Computed values

formula & system & functional & remark & reaction enthalpy at 298 K [eV] \\
\hline
reaction MoO2Cl2(g) + 2/3 NH3(g) → Mo(s) + 1/3 N2(g) + O2(g) + 2 HCl(g) & - & ωB97M-V with measured sublimation enthalpies & this method missed its lab check & 4.13 \\
the reaction Ru(Me-amd)2(CO)2(g) + 4 NH3(g) → Ru(s) + 8 HCN(g) + 2 CO(g) + 11 H2(g) & Me-amd: N,N'-dimethylacetamidinate & ωB97M-V with measured sublimation enthalpies & this method missed its lab check & 13.91 \\
reaction Rh(acac)(cod)(g) + 11/2 N2H4(g) → Rh(s) + 11 HCN(g) + 2 CO(g) + 15 H2(g) & acac: acetylacetonate, cod: 1,5-cyclooctadiene & ωB97M-V with measured sublimation enthalpies & this method missed its lab check & 11.50 \\